Calculated properties

We ran HSE06 on substitutional platinum on the titanium site (PtTi) in rutile TiO₂ (charge -1, spin 1/2, about D2h symmetry, nucleus: Ti with 6 O at 1.88 to 1.99 Å, 3.58 Å from the atom with the most spin, mean of 4 alike) (remark: hardly checked against measurements for such a metal; much of the isotropic part may be the PAW potential's error; the orbital term is left out, and may be large) and found that its isotropic ⁴⁷Ti hyperfine coupling a is 5.10 MHz.
When a defect pair of substitutional titanium on the aluminum site and substitutional zirconium on the aluminum site (TiAl–ZrAl) in w-AlN (charge 0, spin 1, about Cs symmetry, nucleus: Ti with 4 N at 1.99 to 2.10 Å, part of the defect and with the most spin) is calculated with PBEsol on HSE06 geometries (remark: transition-metal guests' couplings missed their lab check; the ground state is unsure; much of the isotropic part may be the PAW potential's error; the orbital term is left out, and may be large), the isotropic ⁴⁷Ti hyperfine coupling a is 12.7 MHz.
We ran DD-PBE0 on HSE06 geometries on a defect pair of substitutional phosphorus on the carbon site and substitutional titanium on the silicon site (PC–TiSi) in 4H-SiC [#186] (4H polytype, charge 0, spin 1/2, on the quasi-cubic site of C and the quasi-cubic site of Si, about Cs symmetry, nucleus: Ti with 4 C at 1.97 to 2.40 Å, 1 P at 2.36 Å and 1 Si at 2.63 Å, part of the defect and with the most spin) (remark: transition-metal guests' couplings missed their lab check; not fully relaxed; much of the isotropic part may be the PAW potential's error; the orbital term is left out, and may be large) and found that its isotropic ⁴⁷Ti hyperfine coupling a is 25.2 MHz.
We ran HSE06 on a defect pair of substitutional carbon on the oxygen site and substitutional titanium on the zirconium site (CO–TiZr) in monoclinic ZrO₂ (charge -1, spin 1/2, on the O site with 4 Zr at a mean 2.21 Å, about C1 symmetry, nucleus: Ti with 6 O at 1.91 to 2.42 Å and 1 C at 1.99 Å, part of the defect, 1.99 Å from the atom with the most spin) (remark: transition-metal guests' couplings missed their lab check; this charge is never the stable one; much of the isotropic part may be the PAW potential's error; the orbital term is left out, and may be large) and found that its isotropic ⁴⁷Ti hyperfine coupling a is 1.67 MHz.